Calculated properties

[r2SCAN+rVV10] pseudomorphic V film on Fe(110) (remark: this method missed its lab check on wetting): formation energy per atom of monolayer 1 relative to the unstrained bulk metal (negative = wetting) = 0.12 eV, ΔE per atom for adding monolayer 2 from unstrained bulk metal = -0.09 eV, ΔE per atom for adding monolayer 3 from unstrained bulk metal = 0.02 eV, Δγ for the first monolayer, bulk-metal reference = 0.33 J m⁻², Eb(1 ML) = (E_slab + N E_atom − EML/slab)/N = 4.79 eV, energy of the substrate-capped first monolayer relative to the uncapped overlayer, per film atom = -0.14 eV
[RPBE] pseudomorphic Ru film on Ni(110) (remark: the same calculation in r2SCAN+rVV10 missed its lab check on wetting; the program warned about an electronic state): formation energy per atom of monolayer 1 relative to the unstrained bulk metal (negative = wetting) = 0.67 eV, ΔE per atom for adding monolayer 2 from unstrained bulk metal = 0.30 eV, ΔE per atom for adding monolayer 3 from unstrained bulk metal = 0.54 eV, Δγ for the first monolayer, bulk-metal reference = 1.21 J m⁻², Eb(1 ML) = (E_slab + N E_atom − EML/slab)/N = 5.30 eV, energy of the substrate-capped first monolayer relative to the uncapped overlayer, per film atom = -0.32 eV
[GGA-PBEsol] pseudomorphic Ag film on Pt(100) (remark: the same calculation in r2SCAN+rVV10 missed its lab check on wetting): formation energy per atom of monolayer 1 relative to the unstrained bulk metal (negative = wetting) = -0.50 eV, ΔE per atom for adding monolayer 2 from unstrained bulk metal = -0.02 eV, ΔE per atom for adding monolayer 3 from unstrained bulk metal = 0.00 eV, Δγ for the first monolayer, bulk-metal reference = -1.04 J m⁻², Eb(1 ML) = (E_slab + N E_atom − EML/slab)/N = 3.59 eV, energy of the substrate-capped first monolayer relative to the uncapped overlayer, per film atom = 0.63 eV
[GGA-PBEsol] epitaxial V film lattice-matched in plane to bare W-terminated WC(0001) (remark: the same calculation in r2SCAN+rVV10 missed its lab check on wetting): formation energy per atom of monolayer 1 relative to the unstrained bulk metal (negative = wetting) = 0.43 eV, ΔE per atom for adding monolayer 2 from unstrained bulk metal = -0.26 eV, ΔE per atom for adding monolayer 3 from unstrained bulk metal = 0.25 eV, Δγ for the first monolayer, bulk-metal reference = 0.94 J m⁻²
[GGA-PBEsol] pseudomorphic Pb on bare TaC(100) (remark: the same calculation in r2SCAN+rVV10 missed its lab check on wetting): formation energy per atom of monolayer 1 relative to the unstrained bulk metal (negative = wetting) = 0.02 eV, Δγ for the first monolayer, bulk-metal reference = 0.03 J m⁻²
[RPBE] pseudomorphic Ru film on Zn(0001) (remark: the same calculation in r2SCAN+rVV10 missed its lab check on wetting): formation energy per atom of monolayer 1 relative to the unstrained bulk metal (negative = wetting) = 1.05 eV, ΔE per atom for adding monolayer 2 from unstrained bulk metal = -0.05 eV, ΔE per atom for adding monolayer 3 from unstrained bulk metal = -0.08 eV, Δγ for the first monolayer, bulk-metal reference = 2.72 J m⁻², Eb(1 ML) = (E_slab + N E_atom − EML/slab)/N = 4.92 eV, energy of the substrate-capped first monolayer relative to the uncapped overlayer, per film atom = -0.68 eV
[rev-vdW-DF2] pseudomorphic Cu film on Ru(0001) (remark: the same calculation in r2SCAN+rVV10 missed its lab check on wetting): formation energy per atom of monolayer 1 relative to the unstrained bulk metal (negative = wetting) = -0.26 eV, ΔE per atom for adding monolayer 2 from unstrained bulk metal = 0.02 eV, ΔE per atom for adding monolayer 3 from unstrained bulk metal = 0.06 eV, Δγ for the first monolayer, bulk-metal reference = -0.65 J m⁻², Eb(1 ML) = (E_slab + N E_atom − EML/slab)/N = 3.86 eV, energy of the substrate-capped first monolayer relative to the uncapped overlayer, per film atom = 0.97 eV
[r2SCAN+rVV10] pseudomorphic Ir film on Au(111) (remark: this method missed its lab check on wetting): formation energy per atom of monolayer 1 relative to the unstrained bulk metal (negative = wetting) = 1.56 eV, ΔE per atom for adding monolayer 2 from unstrained bulk metal = 0.13 eV, ΔE per atom for adding monolayer 3 from unstrained bulk metal = 0.19 eV, Δγ for the first monolayer, bulk-metal reference = 3.43 J m⁻², Eb(1 ML) = (E_slab + N E_atom − EML/slab)/N = 6.02 eV, energy of the substrate-capped first monolayer relative to the uncapped overlayer, per film atom = -0.45 eV
[RPBE] coherent epitaxial Ru layer on the clean θ-TaN(0001) surface with Ta as the outermost substrate layer (remark: the same calculation in r2SCAN+rVV10 missed its lab check on wetting): formation energy per atom of monolayer 1 relative to the unstrained bulk metal (negative = wetting) = -0.44 eV, ΔE per atom for adding monolayer 2 from unstrained bulk metal = 0.52 eV, ΔE per atom for adding monolayer 3 from unstrained bulk metal = 0.21 eV, Δγ for the first monolayer, bulk-metal reference = -0.94 J m⁻², Eb(1 ML) = (E_slab + N E_atom − EML/slab)/N = 6.41 eV
[r2SCAN+rVV10] pseudomorphic Au film on Zn(0001) (remark: this method missed its lab check on wetting): formation energy per atom of monolayer 1 relative to the unstrained bulk metal (negative = wetting) = 0.33 eV, ΔE per atom for adding monolayer 2 from unstrained bulk metal = 0.39 eV, ΔE per atom for adding monolayer 3 from unstrained bulk metal = 0.38 eV, Δγ for the first monolayer, bulk-metal reference = 0.90 J m⁻², Eb(1 ML) = (E_slab + N E_atom − EML/slab)/N = 3.49 eV, energy of the substrate-capped first monolayer relative to the uncapped overlayer, per film atom = -0.02 eV
[rev-vdW-DF2] pseudomorphic V film on Ta(110) (remark: the same calculation in r2SCAN+rVV10 missed its lab check on wetting): formation energy per atom of monolayer 1 relative to the unstrained bulk metal (negative = wetting) = 0.23 eV, ΔE per atom for adding monolayer 2 from unstrained bulk metal = -0.01 eV, ΔE per atom for adding monolayer 3 from unstrained bulk metal = 0.12 eV, Δγ for the first monolayer, bulk-metal reference = 0.49 J m⁻², energy of the substrate-capped first monolayer relative to the uncapped overlayer, per film atom = -0.10 eV
[GGA-PBEsol] iridium film strained to the in-plane lattice constant of bare TaC(100) (remark: the same calculation in r2SCAN+rVV10 missed its lab check on wetting): formation energy per atom of monolayer 1 relative to the unstrained bulk metal (negative = wetting) = 1.03 eV, ΔE per atom for adding monolayer 2 from unstrained bulk metal = 0.78 eV, ΔE per atom for adding monolayer 3 from unstrained bulk metal = 0.13 eV, Δγ for the first monolayer, bulk-metal reference = 1.66 J m⁻², Eb(1 ML) = (E_slab + N E_atom − EML/slab)/N = 7.35 eV
[RPBE] pseudomorphic V film on Ti(0001) (remark: the same calculation in r2SCAN+rVV10 missed its lab check on wetting; the slab's magnetism may be an artefact; a layer relaxed to another structure in this method): formation energy per atom of monolayer 1 relative to the unstrained bulk metal (negative = wetting) = 0.44 eV, ΔE per atom for adding monolayer 2 from unstrained bulk metal = 0.06 eV, Δγ for the first monolayer, bulk-metal reference = 0.93 J m⁻², Eb(1 ML) = (E_slab + N E_atom − EML/slab)/N = 4.39 eV, energy of the substrate-capped first monolayer relative to the uncapped overlayer, per film atom = -0.07 eV
[GGA-PBEsol] pseudomorphic Ag on Ir(110) (remark: the same calculation in r2SCAN+rVV10 missed its lab check on wetting): formation energy per atom of monolayer 1 relative to the unstrained bulk metal (negative = wetting) = -0.62 eV, ΔE per atom for adding monolayer 2 from unstrained bulk metal = -0.03 eV, ΔE per atom for adding monolayer 3 from unstrained bulk metal = 0.01 eV, Δγ for the first monolayer, bulk-metal reference = -0.96 J m⁻², Eb(1 ML) = (E_slab + N E_atom − EML/slab)/N = 3.71 eV, energy of the substrate-capped first monolayer relative to the uncapped overlayer, per film atom = 1.94 eV
[rev-vdW-DF2] pseudomorphic Au film on Ag(111) (remark: the same calculation in r2SCAN+rVV10 missed its lab check on wetting): formation energy per atom of monolayer 1 relative to the unstrained bulk metal (negative = wetting) = -0.13 eV, ΔE per atom for adding monolayer 2 from unstrained bulk metal = 0.04 eV, ΔE per atom for adding monolayer 3 from unstrained bulk metal = 0.04 eV, Δγ for the first monolayer, bulk-metal reference = -0.29 J m⁻², Eb(1 ML) = (E_slab + N E_atom − EML/slab)/N = 3.50 eV, energy of the substrate-capped first monolayer relative to the uncapped overlayer, per film atom = 0.04 eV
[r2SCAN+rVV10] pseudomorphic Co film on Rh(111) (remark: this method missed its lab check on wetting; the slab's magnetism may be an artefact; the reference is hcp Co, though this method puts fcc lower): formation energy per atom of monolayer 1 relative to the unstrained bulk metal (negative = wetting) = 0.12 eV, ΔE per atom for adding monolayer 2 from unstrained bulk metal = 0.02 eV, ΔE per atom for adding monolayer 3 from unstrained bulk metal = 0.17 eV, Δγ for the first monolayer, bulk-metal reference = 0.30 J m⁻²
[RPBE] pseudomorphic Rh on bare TiN(100) (remark: the same calculation in r2SCAN+rVV10 missed its lab check on wetting): formation energy per atom of monolayer 1 relative to the unstrained bulk metal (negative = wetting) = 0.98 eV, ΔE per atom for adding monolayer 2 from unstrained bulk metal = 0.24 eV, ΔE per atom for adding monolayer 3 from unstrained bulk metal = 0.15 eV, Δγ for the first monolayer, bulk-metal reference = 1.75 J m⁻², Eb(1 ML) = (E_slab + N E_atom − EML/slab)/N = 4.01 eV
[RPBE] pseudomorphic Ta film on Ir(111) (remark: the same calculation in r2SCAN+rVV10 missed its lab check on wetting): formation energy per atom of monolayer 1 relative to the unstrained bulk metal (negative = wetting) = 0.04 eV, ΔE per atom for adding monolayer 2 from unstrained bulk metal = 0.21 eV, ΔE per atom for adding monolayer 3 from unstrained bulk metal = 0.41 eV, Δγ for the first monolayer, bulk-metal reference = 0.09 J m⁻², Eb(1 ML) = (E_slab + N E_atom − EML/slab)/N = 7.44 eV, energy of the substrate-capped first monolayer relative to the uncapped overlayer, per film atom = -1.03 eV
[RPBE] pseudomorphic Fe film on Ag(110) (remark: the same calculation in r2SCAN+rVV10 missed its lab check on wetting): formation energy per atom of monolayer 1 relative to the unstrained bulk metal (negative = wetting) = 1.58 eV, Δγ for the first monolayer, bulk-metal reference = 2.02 J m⁻², Eb(1 ML) = (E_slab + N E_atom − EML/slab)/N = 2.69 eV, energy of the substrate-capped first monolayer relative to the uncapped overlayer, per film atom = -0.30 eV
[r2SCAN+rVV10] pseudomorphic Ru film on Ta(110) (remark: this method missed its lab check on wetting): formation energy per atom of monolayer 1 relative to the unstrained bulk metal (negative = wetting) = -0.23 eV, ΔE per atom for adding monolayer 2 from unstrained bulk metal = 0.88 eV, ΔE per atom for adding monolayer 3 from unstrained bulk metal = 0.40 eV, Δγ for the first monolayer, bulk-metal reference = -0.48 J m⁻², Eb(1 ML) = (E_slab + N E_atom − EML/slab)/N = 6.90 eV, energy of the substrate-capped first monolayer relative to the uncapped overlayer, per film atom = 0.01 eV
[GGA-PBEsol] pseudomorphic Os film on W(110) (remark: the same calculation in r2SCAN+rVV10 missed its lab check on wetting): formation energy per atom of monolayer 1 relative to the unstrained bulk metal (negative = wetting) = 0.16 eV, ΔE per atom for adding monolayer 2 from unstrained bulk metal = 0.62 eV, ΔE per atom for adding monolayer 3 from unstrained bulk metal = 0.44 eV, Δγ for the first monolayer, bulk-metal reference = 0.36 J m⁻², Eb(1 ML) = (E_slab + N E_atom − EML/slab)/N = 9.30 eV
[r2SCAN+rVV10] pseudomorphic Zn film on Pd(110) (remark: this method missed its lab check on wetting; the program warned about an electronic state; the slab's magnetism may be an artefact): formation energy per atom of monolayer 1 relative to the unstrained bulk metal (negative = wetting) = -1.49 eV, ΔE per atom for adding monolayer 2 from unstrained bulk metal = 0.12 eV, ΔE per atom for adding monolayer 3 from unstrained bulk metal = -0.25 eV, Δγ for the first monolayer, bulk-metal reference = -2.23 J m⁻², Eb(1 ML) = (E_slab + N E_atom − EML/slab)/N = 3.17 eV, energy of the substrate-capped first monolayer relative to the uncapped overlayer, per film atom = 0.15 eV
[RPBE] pseudomorphic Co film on Ag(111) (remark: the same calculation in r2SCAN+rVV10 missed its lab check on wetting): formation energy per atom of monolayer 1 relative to the unstrained bulk metal (negative = wetting) = 1.48 eV, ΔE per atom for adding monolayer 2 from unstrained bulk metal = 0.08 eV, ΔE per atom for adding monolayer 3 from unstrained bulk metal = 0.48 eV, Δγ for the first monolayer, bulk-metal reference = 3.09 J m⁻², Eb(1 ML) = (E_slab + N E_atom − EML/slab)/N = 2.87 eV, energy of the substrate-capped first monolayer relative to the uncapped overlayer, per film atom = -0.43 eV
[r2SCAN+rVV10] pseudomorphic Ir film on Al(100) (remark: this method missed its lab check on wetting): formation energy per atom of monolayer 1 relative to the unstrained bulk metal (negative = wetting) = -0.10 eV, ΔE per atom for adding monolayer 2 from unstrained bulk metal = 0.70 eV, ΔE per atom for adding monolayer 3 from unstrained bulk metal = -0.12 eV, Δγ for the first monolayer, bulk-metal reference = -0.21 J m⁻², Eb(1 ML) = (E_slab + N E_atom − EML/slab)/N = 7.68 eV, energy of the substrate-capped first monolayer relative to the uncapped overlayer, per film atom = -1.56 eV